Simulation summary

compound & symmetry & case & functional & remark & result & experimental value \\
\hline
Pt & I4/mmm, no. 139 & point defect $\mathrm{Lu_{Pt}}$, 1/36 substitution & HSE06 & - & substitution energy -4.6 eV & - \\
TiWCu & - & (100) film, ~8 Å thick, indexed on the ordered crystal's axes, outermost Cu replaced by Ni & N12 & - & calculated band gap E$_{g}$ 0.0 eV & - \\
W3MoSi8 & Cmmm & neutral O interstitial, 24-atom cell & r2SCAN & - & maximum host-atom displacement 0.209 angstrom & - \\
PdGeSe3 & C2/m & Al substituting for Ge, 1 in 6 & r2SCAN+rVV10 & - & unit-cell edge length a 14.62 angstrom; lattice parameter b 3.646 angstrom; unit cell dimension c 9.360 angstrom; average nearest-neighbor distance at the 4-coordinate dopant site 2.389 angstrom; relative change in volume per atom -1.538 % & - \\
SrPt$_{2}$In$_{2}$ & P2$_{1}$/m, no. 11 & - & r2SCAN & - & unit-cell edge length a 4.876 angstrom; lattice parameter b 4.606 angstrom; unit cell dimension c 10.46 angstrom; cell angle beta (conventional cell) 93.96 ° & - \\
HfSn$_{2}$GeO$_{8}$ & Cm, no. 8 & point defect $\mathrm{Hf_{i}}^{0}$, cell size N$_{atoms}$ = 36 & r2SCAN & doubtful & calculated widest band gap in the vicinity of the Fermi level 1.830 eV & - \\
baddeleyite-type TiO$_{2}$ (010) surface & P2$_{1}$/c, no. 14 & 4.9 Å slab & PBEsol & - & surface formation energy 1.8 J m⁻² & TiO2 (rutile, P42/mnm): mean surface energy = 2.2 J/m² (surface enthalpy) \\
ordered Cd$_{0.5}$Zn$_{0.5}$S$_{0.75}$Te$_{0.25}$ & P3m1, no. 156 & point defect $\mathrm{Se_{Te}}$ (next to 1 Cd and 3 Zn), 1/6 substitution & SevenNet-0 (machine-learned potential) & - & substitution energy -0.6 eV & - \\
BiVO$_{4}$ & Pnna, no. 52 & point defect $\mathrm{W_{V}}$, 1/8 substitution & DD-r2SCANH & - & calculated widest band gap in the vicinity of the Fermi level 1.891 eV; calculated E$_{gap}$ (HOMO-LUMO) 0.893 eV; total magnetic moment per cell 1 μ_B; largest local magnetic moment (spin contribution) 0.462 μ_B & - \\
Ti$_{4}$FeRh & P4/mmm, no. 123 & - & SOGGA11 & - & mean atomic volume 15 A^3/atom & - \\
Ta$_{2}$Ge (101) surface & I4/mcm, no. 140 & 6.0 Å slab & HISS & - & near-Fermi-level density of states (DOS, window half-width ≈ 0.2 eV) 0.608 states/eV per atom & - \\
PbHfO3 & R-3 & (11-20) surface, 8.5 Å film & vdW-DF2 & - & E$_{vac}$ − E$_{VBM}$ 6.4 eV & - \\
Sr$_{2}$ZnGa$_{2}$ & C2/m, no. 12 & - & MACE-MPA-0 (machine-learned potential) & - & mean atomic volume 27 A^3/atom & - \\
Cs5AgO2Te & P4/mmm & neutral Te-on-Ag antisite, 36-atom cell & r2SCAN & - & mean outward displacement of first-shell atoms from the defect site 0.111 angstrom; maximum host-atom displacement 0.111 angstrom & - \\
Cr4CoGaS8 & F-43m & P substituting for S (next to 1 Co and 3 Cr), 1 in 32 & HSE06 & - & calculated widest band gap in the vicinity of the Fermi level 0.254 eV; calculated E$_{gap}$ (HOMO-LUMO) 0.157 eV; total magnetic moment per cell 57 μ_B; largest local magnetic moment (spin contribution) 3.042 μ_B & - \\
RbAg3CdC6N6 & P312 & neutral Li interstitial, 34-atom cell & HSE06 & doubtful: the run may have ended in a false, metastable or unconverged electronic or spin state & calculated widest band gap in the vicinity of the Fermi level 3.227 eV & - \\